BaMo₂O₂(P₂O₇)₂ [P2₁/c]; r²SCAN+U; barium 5p occupation number per atom 5.9; DOS-weighted average of E − E_VBM over occupied Ba 5p states -10.52 eV; molybdenum 4d occupation number per atom 3.5; DOS-weighted average of E − E_VBM over occupied Mo 4d states -4.44 eV; phosphorus 3p occupation number per atom 1.1; DOS-weighted average of E − E_VBM over occupied P 3p states -6.02 eV
BaLaPt₂ [P4/mmm]; r2SCAN; platinum 5d occupation number per atom 9.2; occupied Pt 5d band centre relative to EF -2.99 eV
Y₃Rh₂Ge₄ [C2/m]; r2SCAN; yttrium 4d occupation number per atom 2.1; occupied Y 4d band centre relative to EF -2.65 eV; rhodium 4d occupation number per atom 8.4; occupied Rh 4d band centre relative to EF -2.98 eV; germanium 4s occupation number per atom 1.4; occupied Ge 4s band centre relative to EF -9.06 eV
ZrSnO4 [C2/c]; r2SCAN; oxygen 2p occupation number per atom 5.0; DOS-weighted average of E − E_VBM over occupied O 2p states -2.20 eV
C₁₀H₂₃NOZn [P1̄]; r²SCAN+rVV10; nitrogen 2p occupation number per atom 3.2; DOS-weighted average of E − E_VBM over occupied N 2p states -4.71 eV; hydrogen 1s occupation number per atom 0.7; DOS-weighted average of E − E_VBM over occupied H 1s states -5.18 eV; zinc 3d occupation number per atom 9.9; DOS-weighted average of E − E_VBM over occupied Zn 3d states -4.72 eV
CrI2Br [C2/m]; r²SCAN+U+rVV10; chromium 3d occupation number per atom 4.6; DOS-weighted average of E − E_VBM over occupied Cr 3d states -2.69 eV; iodine 5p occupation number per atom 5.2; DOS-weighted average of E − E_VBM over occupied I 5p states -2.15 eV; bromine 4p occupation number per atom 5.4; DOS-weighted average of E − E_VBM over occupied Br 4p states -2.89 eV
EuGeSbO₆ [P312]; r2SCAN; oxygen 2p occupation number per atom 5.0; DOS-weighted average of E − E_VBM over occupied O 2p states -2.28 eV
La₂NiCu₅ [Cmcm]; r2SCAN; copper 3d occupation number per atom 9.7; occupied Cu 3d band centre relative to EF -3.11 eV
Sc₈MgAg₂ [C2/m]; r2SCAN; scandium 3d occupation number per atom 1.9; occupied Sc 3d band centre relative to EF -0.94 eV; silver 4d occupation number per atom 9.7; occupied Ag 4d band centre relative to EF -5.29 eV
Mg₃(AsO₄)₂ [Cmce]; r2SCAN; arsenic 4s occupation number per atom 0.5; DOS-weighted average of E − E_VBM over occupied As 4s states -8.64 eV; arsenic 4p occupation number per atom 1.2; DOS-weighted average of E − E_VBM over occupied As 4p states -4.96 eV; oxygen 2p occupation number per atom 5.2; DOS-weighted average of E − E_VBM over occupied O 2p states -2.53 eV
Fe₄OF₇ [Cm]; r²SCAN+U; iron 3d occupation number per atom 6.0; DOS-weighted average of E − E_VBM over occupied Fe 3d states -4.18 eV; oxygen 2p occupation number per atom 5.2; DOS-weighted average of E − E_VBM over occupied O 2p states -3.47 eV; fluorine 2p occupation number per atom 5.7; DOS-weighted average of E − E_VBM over occupied F 2p states -5.67 eV
post-perovskite CaSnO₃; r2SCAN; tin 5s occupation number per atom 0.7; DOS-weighted average of E − E_VBM over occupied Sn 5s states -5.93 eV; tin 5p occupation number per atom 0.9; DOS-weighted average of E − E_VBM over occupied Sn 5p states -3.30 eV; oxygen 2p occupation number per atom 5.1; DOS-weighted average of E − E_VBM over occupied O 2p states -1.68 eV
CdZrF₆ [Fm3̄m]; r2SCAN; cadmium 4d occupation number per atom 9.9; DOS-weighted average of E − E_VBM over occupied Cd 4d states -3.93 eV; zirconium 4d occupation number per atom 1.5; DOS-weighted average of E − E_VBM over occupied Zr 4d states -2.25 eV; fluorine 2p occupation number per atom 5.6; DOS-weighted average of E − E_VBM over occupied F 2p states -1.33 eV
C₁₀H₂₂Cl₄N₂Pt [P2₁/c]; r²SCAN+rVV10; carbon 2p occupation number per atom 3.0; DOS-weighted average of E − E_VBM over occupied C 2p states -5.36 eV; chlorine 3p occupation number per atom 5.5; DOS-weighted average of E − E_VBM over occupied Cl 3p states -2.52 eV
VNi₁₅Ge₄ [P4/mmm]; r2SCAN; vanadium 3d occupation number per atom 3.9; occupied V 3d band centre relative to EF -3.12 eV; nickel 3d occupation number per atom 8.9; occupied Ni 3d band centre relative to EF -2.22 eV; germanium 4s occupation number per atom 1.5; occupied Ge 4s band centre relative to EF -10.01 eV
ScAgSn [F4̄3m]; r2SCAN; scandium 3d occupation number per atom 1.8; occupied Sc 3d band centre relative to EF -2.10 eV; silver 4d occupation number per atom 9.7; occupied Ag 4d band centre relative to EF -5.99 eV; tin 5s occupation number per atom 1.5; occupied Sn 5s band centre relative to EF -7.81 eV
RbAg₂VCl₈ [P1̄]; r²SCAN+rVV10; chlorine 3p occupation number per atom 5.4; DOS-weighted average of E − E_VBM over occupied Cl 3p states -2.70 eV
LiZrO(PO4) [C2/c]; r2SCAN; zirconium 4d occupation number per atom 1.7; DOS-weighted average of E − E_VBM over occupied Zr 4d states -3.13 eV; phosphorus 3p occupation number per atom 1.0; DOS-weighted average of E − E_VBM over occupied P 3p states -5.23 eV; oxygen 2p occupation number per atom 5.0; DOS-weighted average of E − E_VBM over occupied O 2p states -2.51 eV
Sc₂HfRh₃ [Cmmm]; r2SCAN; scandium 3d occupation number per atom 1.7; occupied Sc 3d band centre relative to EF -2.90 eV; hafnium 5d occupation number per atom 2.9; occupied Hf 5d band centre relative to EF -3.39 eV; rhodium 4d occupation number per atom 8.4; occupied Rh 4d band centre relative to EF -3.24 eV
Ca₂YZrAs₄ [P2/m]; r2SCAN; yttrium 4d occupation number per atom 2.0; zirconium 4d occupation number per atom 2.7; arsenic 4s occupation number per atom 1.7; occupied As 4s band centre relative to EF -9.77 eV; arsenic 4p occupation number per atom 4.2; occupied As 4p band centre relative to EF -1.63 eV
Ca₃MnNi₈ [R3m]; r2SCAN; manganese 3d occupation number per atom 5.5; occupied Mn 3d band centre relative to EF -3.35 eV; nickel 3d occupation number per atom 9.0; occupied Ni 3d band centre relative to EF -1.81 eV
CaRu2GeC [Cmcm]; r2SCAN; ruthenium 4d occupation number per atom 7.4; occupied Ru 4d band centre relative to EF -2.79 eV; germanium 4s occupation number per atom 1.4; occupied Ge 4s band centre relative to EF -9.39 eV; germanium 4p occupation number per atom 3.0; occupied Ge 4p band centre relative to EF -3.45 eV
C₁₀H₂₂N₄S₂ [P2₁/c]; r²SCAN+rVV10; carbon 2p occupation number per atom 2.9; DOS-weighted average of E − E_VBM over occupied C 2p states -5.07 eV; hydrogen 1s occupation number per atom 0.6; DOS-weighted average of E − E_VBM over occupied H 1s states -5.63 eV; nitrogen 2p occupation number per atom 3.4; DOS-weighted average of E − E_VBM over occupied N 2p states -4.60 eV
Rb₂CeYSe₄ [P2/m]; r²SCAN+rVV10; rubidium 4p occupation number per atom 6.0; DOS-weighted average of E − E_VBM over occupied Rb 4p states -11.78 eV; cerium 5d occupation number per atom 1.7; cerium 4f occupation number per atom 1.2; DOS-weighted average of E − E_VBM over occupied Ce 4f states -0.25 eV; yttrium 4d occupation number per atom 1.7